monoclinic ZrTi5C6 in C2/m, (010) facet, 9.3 Å thin film; r2SCAN+SOC; mean density of states in a window of roughly ±0.2 eV centred on E_F: 0.303 states/eV per atom
orthorhombic Ge5Si2C in Cmm2, B-on-C substitution, 1 out of 4; PBEsol (remark: doubtful); mean density of states in a window of roughly ±0.4 eV centred on E_F: 0.219 states/eV per atom
hexagonal LaCo3CuC in P6/mmm, B-on-C substitution, 1 out of 6; r2SCAN; energy of substitution: -0.34 eV
tetragonal Hf3ZrTi2N6 in P4/mmm; HSE06; mean density of states in a window of roughly ±0.4 eV centred on E_F: 0.324 states/eV per atom